Simulation summary

BaSrCd2Zn2 (P-3m1, no. 164) by DFT-PBEsol => elastic constant C44 8.52 GPa, Drude plasma energy (mean over directions) 4.548 eV, Drude plasma energy (in the basal plane) 4.959 eV, Drude plasma energy (along c) 3.584 eV, resistivity times mean free path, ρλ (mean over directions) 13.63 10⁻¹⁶ Ω m², resistivity times mean free path, ρλ (in the basal plane) 12.10 10⁻¹⁶ Ω m²
LaTi2Si2N (I4/mmm, no. 139) by SevenNet-l3i5 (machine-learned potential) => elastic constant C44 52.69 GPa, Poisson's ratio (Hill average) 0.361
HfAuSn (F-43m, no. 216) by DFT (LDA) => elastic constant C44 31.37 GPa, Poisson's ratio (Hill average) 0.409, longitudinal speed of sound in a polycrystal 3.682 km/s, transverse speed of sound in a polycrystal 1.445 km/s, elastic Debye temperature 175.3 K
Sc2AuGa3 (P3m1, no. 156) by MACE-MPA-0 (machine-learned potential) => elastic constant C44 55.70 GPa, Poisson's ratio (Hill average) 0.255, longitudinal speed of sound in a polycrystal 4.410 km/s, transverse speed of sound in a polycrystal 2.528 km/s, elastic Debye temperature 316.0 K
InGa2TeSe2 (P3m1, no. 156) by rVV10 => elastic constant C44 9.76 GPa, Poisson's ratio (Hill average) 0.271
MgHg2ZnSe4 (R3m, no. 160) by DFT-PBEsol => elastic constant C44 13.73 GPa, Poisson's ratio (Hill average) 0.362, longitudinal speed of sound in a polycrystal 3.405 km/s, transverse speed of sound in a polycrystal 1.585 km/s, elastic Debye temperature 178.3 K
Sc2CuSn (P4/mmm, no. 123) by SevenNet-0 (machine-learned potential) (remark: doubtful: it relaxed to a cell whose proportions differ from the given one's by over 8%) => elastic constant C44 16.66 GPa, Poisson's ratio (Hill average) 0.421, longitudinal speed of sound in a polycrystal 4.267 km/s, transverse speed of sound in a polycrystal 1.571 km/s, elastic Debye temperature 194.9 K
Zr2PdN (P63/mmc, no. 194) by PET-MAD-S 1.6 (machine-learned potential) => elastic constant C44 39.43 GPa, Poisson's ratio (Hill average) 0.345, longitudinal speed of sound in a polycrystal 5.294 km/s, transverse speed of sound in a polycrystal 2.576 km/s, elastic Debye temperature 343.4 K
Sc2InAl2N5 (R3m, no. 160) by SevenNet-0+D3(BJ) (machine-learned potential) => elastic constant C44 118.6 GPa, Poisson's ratio (Hill average) 0.297, longitudinal speed of sound in a polycrystal 8.275 km/s, transverse speed of sound in a polycrystal 4.444 km/s, elastic Debye temperature 679.1 K
Y3IrNi2 (P4/mmm, no. 123) by MACE-MPA-0 (machine-learned potential) => elastic constant C44 28.89 GPa, Poisson's ratio (Hill average) 0.342, longitudinal speed of sound in a polycrystal 4.107 km/s, transverse speed of sound in a polycrystal 2.013 km/s, elastic Debye temperature 248.4 K
Ti5Fe (P4/mmm, no. 123) by MACE-MPA-0 (machine-learned potential) => elastic constant C44 67.94 GPa, Poisson's ratio (Hill average) 0.355, longitudinal speed of sound in a polycrystal 6.258 km/s, transverse speed of sound in a polycrystal 2.970 km/s, elastic Debye temperature 396.9 K
PrAuPb (P63mc, no. 186) by PET-OMat-S (machine-learned potential) => elastic constant C44 40.43 GPa, Poisson's ratio (Hill average) 0.282, longitudinal speed of sound in a polycrystal 3.106 km/s, transverse speed of sound in a polycrystal 1.710 km/s, elastic Debye temperature 189.0 K